r2SCAN gives intermetallic Ni₃InPb₂ (space group P6/mmm) a net magnetization of 0.0 μB/atom. r²SCAN+rVV10 predicts that strontium nickel silicide (SrNiSi) (space group P4/nmm) has a net magnetization of 0.0 μB/atom.